First-principles data

When the recoil ejection of MgF4 from the surface of initially bare MgO(100), then modified (O replaced by 2 F: 8.5 per nm²) (kick along the outward normal to the group MgF4 as a whole with ligands that it shared with its neighbours, which has 1 Mg-O and 6 F-Mg bonds to the surface and whose Mg is outermost, 1.41 nm² cell at 0 K) is calculated with r²SCAN, the average Bader charge on the bonded O neighbours prior to recoil is -1.65 e.